Simulation summary

Formula, System, Functional, Remark, ¹⁷O quadrupolar coupling constant C_Q [MHz]
low-density amorphous InGaZnO4 (4.75 g/cm³), "O atom (bonded to 2 Ga and 1 Zn at 1.80 to 2.01 Å), sample 4, generated by quenching, no defect introduced", LAK on r²SCAN geometries, such values missed their lab check; a learned potential made the glass, 3.58